Simulation summary

Re(0001) with 3.8 O per nm² on its terrace, etch step *ReO + *O → ReO2(g) (the Re is an adatom, and takes O from the terrace), 1.05 nm² cell / r²SCAN+rVV10 (remark: not checked against measurements) / reaction energy (to the adsorbed products, before desorption) 0.24 eV / reaction energy (to the adsorbed product in its lowest form found) -0.21 eV
polar orthorhombic (Pca21) Hf$_{0.5}$Zr$_{0.5}$O$_{2}$ with Ga on 6.25% of the cation sites and compensating vacancies on 1.56% of the O sites, Hf$_{15}$Zr$_{15}$Ga$_{2}$O$_{63}$ SQS supercell, one configuration, matched to the polar phase's (001) plane at +3% biaxial strain, own lowest-energy orientation / r2SCAN (remark: not checked against measurements) / calculated band gap (counting any defect levels) 4.00 eV